amorphous phase of In-Ga-Zn-O with 5:1:6 cation stoichiometry, O atom (bonded to 2 In and 2 Zn; to 2 In and 1 Zn without the defect; 3.82 Å from the defect) at an O vacancy with one H 2.5 Å away (charge -1; as H on metal; the missing O was bonded to 2 In and 2 Zn; the metals nearest to the vacant site are In at 1.6 Å, In at 1.9 Å, In at 2.5 Å, Zn at 2.5 Å and Zn at 2.8 Å)
functional: LAK on r²SCAN geometries
remark: such values missed their lab check; a learned potential made the glass; it may ionize in a larger cell; metals trap two of the electrons, and in HSE06 such forms are almost never as stable as charge +1; includes a lasting rearrangement of the glass
quadrupole coupling C_Q of ¹⁷O: 2.03 MHz

clean (2×2) adatom-reconstructed Si(111) surface, with rest atoms, after uptake of 2.6 Cl atoms/nm², 1.53 nm² cell
functional: RPBE//r²SCAN+rVV10
remark: a rebuilt layer, which a real surface needn't reach; r2SCAN+rVV10 missed its lab check on level shifts
shift of the vacuum level from the unmodified surface (against the potential deep in the slab): 0.34 eV